Computed values

HZO (Pc, #7), Y–La defect pair (Y(Zr)–La(Hf)), polar orthorhombic phase, Hf and Zr in alternate (001) planes, charge -1, spin 1/2, about C1 symmetry, nucleus: Zr with 7 O at 2.04 to 2.22 Å, 3.19 Å from the atom with the most spin
functional: DD-PBE0 on HSE06 geometries
remark: this charge is never the stable one; the defect's images may have set the spin's place; the isotropic part is numerically unsure by about 3 MHz; the isotropic part lacks core polarization
isotropic component of the ⁹¹Zr hyperfine tensor: 4.96 MHz

monoclinic zirconium dioxide (P2₁/c, #14), N–Ca defect pair (N(O)–Ca(Zr)), charge +2, spin 1/2, on the O site with 3 Zr at a mean 2.09 Å, about C1 symmetry, nucleus: Zr with 7 O at 2.04 to 2.49 Å, 3.41 Å from the atom with the most spin
functional: r2SCAN on HSE06 geometries
remark: the isotropic part is numerically unsure by about 3 MHz; the isotropic part lacks core polarization; in a test radical the isotropic part was over 25% off the all-electron value
isotropic component of the ⁹¹Zr hyperfine tensor: -7.14 MHz